DFT results

LaOAt, $\mathrm{V_{At}}^{×}$ defect in a sheet, simulation box of 24 atoms
functional: r²SCAN
net spin magnetic moment per cell: 1 Bohr magnetons
largest atomic spin magnetic moment: 0.050 Bohr magnetons